First-principles data

Ir₄NiY₅ (P4/mmm) by r2SCAN meta-GGA => lightness in the CIE L*a*b* color space 75, CIELAB a* (+ red, − green) 7, yellowness (b*) 18, chroma in the CIE L*a*b* colour space 20